HSE run on CaBe2Ge2-type SrPd₂Sb₂, (100)-oriented surface, film thickness 13.9 Å finished: theoretical bandgap = 0.0 eV [expt.: bulk SrPd2Sb2 (CaBe2Ge2 type, P4/nmm): band gap 0 eV (a metal, no gap)]
HSE run on NbWPd2Si2 in P21/m, (010) surface, 7.4 Å film finished: theoretical bandgap = 0.0 eV
PBE0 run on GeSi₂C₃ in Cm finished: theoretical bandgap = 1.9 eV
HSE run on K₂TiBr₄I₂ in C2/m, (001)-oriented surface, film thickness 6.2 Å finished: theoretical bandgap = 2.4 eV
DD-PBE0 run on Ca₂TeF₂ in Fmmm finished: theoretical bandgap = 2.6 eV
LDA run on zinc-blende CuCl in F4̄3m finished: theoretical bandgap = 1.0 eV [expt.: band gap 3.4 eV (direct)]
GGA-PBEsol run on Zr₂Ag₂Si₃Ge in P4̄m2 finished: theoretical bandgap = 0.0 eV
BLYP run on La₂In in Pnma, (001)-oriented surface, film thickness 19.5 Å finished: theoretical bandgap = 0.0 eV
HSE06+D3 run on WMoS₃Se in P2/m, freestanding sheet, 1-layer finished: theoretical bandgap = 2.2 eV
HSE run on V, (0001) slab, slab thickness of about 11 Å finished: theoretical bandgap = 0.0 eV
rMS-RPBEl run on TaV₃Pd₄ in I4mm finished: theoretical bandgap = 0.0 eV
HSE run on Sc3GeS2 in P-3m1, (11-20) surface, 3.7 Å film finished: theoretical bandgap = 0.0 eV
r²SCAN run on HfTiNiSi₃ in Amm2, (010)-oriented surface, film thickness 5.6 Å finished: theoretical bandgap = 0.0 eV
HSE run on In₄GaTe₄Se in Imm2, (100)-oriented surface, film thickness 4.3 Å finished: theoretical bandgap = 0.0 eV
MS2 run on IrSF in P3m1 finished: theoretical bandgap = 1.4 eV
rVV10 run on YGaI in P3̄m1, freestanding sheet, number of layers: 2 finished: theoretical bandgap = 0.0 eV